boron-doped zinc blende AlN, 20.8 at.% on the cation sublattice, stress-free, one quasi-random Al38B10N48 cell
functional: r2SCAN+rVV10
volume per cation site: 18.79 Å³